Task: estimate the r²SCAN+rVV10 result for YZn3Ru2 in Cmmm.
Answer: density of states within about 0.2 eV of the Fermi level 0.638 states/eV per atom

Q: What does r²SCAN+SOC give for Ti2Rh2Co3Ni in Fmmm (-1.2% axial strain in the [001] direction)?
A: The density of states within about 0.2 eV of the Fermi level is 0.906 states/eV per atom.